DFT results

* wurtzite AlN (space group P63mc), B on Al's site next to Hf on Al's site, charge 0, spin 1/2, about C1 symmetry, nucleus: Al with 4 N at 1.88 to 1.95 Å, 2.87 Å from the atom with the most spin: HSE06 (remark: the sign means little, as η is near 1) e²qQ/h of ²⁷Al 3.84 MHz, EFG asymmetry parameter η 0.99
* α-aluminum oxide (space group R-3c), C_Al-Ca_Al, charge -1, spin 1/2, about C1 symmetry, nucleus: Al with 6 O at 1.83 to 1.97 Å, 2.7 Å from the atom with the most spin: HSE06 (remark: the sign means little, as η is near 1) e²qQ/h of ²⁷Al -1.23 MHz, EFG asymmetry parameter η 0.95